First-principles data

Calculations on AgFeF5 in C2/c, no. 15 with r2SCAN+U yield a principal EFG component V_zz at the Ag site of -12.8 ×10²¹ V/m², an EFG asymmetry (Ag) of 0.10, a principal EFG component V_zz at the Fe site of 2.82 ×10²¹ V/m² and an EFG asymmetry (Fe) of 0.46. Calculations on Sr5Al5Bi in P-6m2, no. 187 with r²SCAN yield a shear modulus of 23.8 GPa, an elastic modulus of 58.7 GPa, a Poisson's coefficient ν of 0.24, a ρ of 4.04 g/cc, a bulk modulus (K) of 37.0 GPa and a universal anisotropy of 0.08. With r²SCAN, we obtain for MgIrPt2 in Cmmm, no. 65 a N_5d(E_F) of Ir in states/(eV·Ir atom) of 1.07 and a N_5d(E_F) of Pt in states/(eV·Pt atom) of 0.57. With r²SCAN, we obtain for Sc3Ru3GeAs2 in P-62m an interband part of Im ε(ω) at a photon energy of 3 eV of 20 and an interband part of Im ε(ω) at a photon energy of 5 eV of 7.4.